Calculated properties

With r²SCAN, we obtain for ordered Sr0.25Ca0.75Ge in Cm, No. 8 (+1% uniaxial strain along [100]) a lattice constant a of 9.335 Å, a lattice constant b of 8.096 Å, a lattice constant c of 5.951 Å, a density of 4.001 g/cm³, a mean distance to the nearest neighbour of 2.865 Å and a shortest distance from Ge to its first shell of neighbours of 2.580 Å.
With r²SCAN, we obtain for Al3As2Sb in I-4m2, No. 119 (at 4 GPa) a lattice constant a of 4.064 Å, a lattice constant c of 17.21 Å, a density of 4.119 g/cm³, a mean distance to the nearest neighbour of 2.465 Å, a shortest distance from As to its first shell of neighbours of 2.440 Å and a longest distance from As to its first shell of neighbours of 2.443 Å.
Calculations on B5P3Sb2 in R3m, No. 160 (+2% biaxial strain in the (0001) plane) with r²SCAN yield a lattice constant a of 3.491 Å, a lattice constant c of 41.79 Å, a density of 4.412 g/cm³, a mean distance to the nearest neighbour of 2.037 Å, a shortest distance from Sb to its first shell of neighbours of 2.180 Å and a longest distance from Sb to its first shell of neighbours of 2.292 Å.
Calculations on InGa4PAs4 in R3m (at 1 GPa) with HSE yield a lattice constant a of 4.025 Å, a lattice constant c of 49.52 Å, a density of 5.193 g/cm³, a mean distance to the nearest neighbour of 2.439 Å, a shortest distance from In to its first shell of neighbours of 2.548 Å and a longest distance from In to its first shell of neighbours of 2.620 Å.
When LaH2 (Fm-3m) is measured, a = 5.667 Å (fluorite, X-ray diffraction) and the density is 5.14 g/cm³ (fcc). Calculations on fluorite-type LaH2 in Fm-3m with r²SCAN yield a lattice constant a of 5.666 Å, a density of 5.145 g/cm³, a mean distance to the nearest neighbour of 2.454 Å and a mean distance from La to its 8 nearest neighbours of 2.454 Å.
Experiment gives CO2 (solid, Pa-3) at ambient pressure a density of 1.565 g/cm³ (193 K). Calculations on CO2 in R-3m (at 6 GPa) with HSE06+D3 yield a lattice constant a of 4.811 Å, a lattice constant c of 5.016 Å, a density of 2.180 g/cm³, a mean distance to the nearest neighbour of 1.160 Å, a shortest distance from C to its first shell of neighbours of 1.160 Å and a longest distance from C to its first shell of neighbours of 1.160 Å.
Calculations on Sn2SiS2Se4 in P3m1, No. 156 (at 2 GPa) with HSE06+D3 yield a lattice constant a of 3.606 Å, a lattice constant c of 17.70 Å, a density of 5.379 g/cm³, a mean distance to the nearest neighbour of 2.550 Å, a shortest distance from S to its first shell of neighbours of 2.411 Å and a longest distance from S to its first shell of neighbours of 2.547 Å.
Calculations on CaYPt4In2 in P-6m2, No. 187 with r²SCAN yield a lattice constant a of 4.551 Å, a lattice constant c of 9.043 Å, a density of 11.66 g/cm³ and a mean distance to the nearest neighbour of 2.808 Å.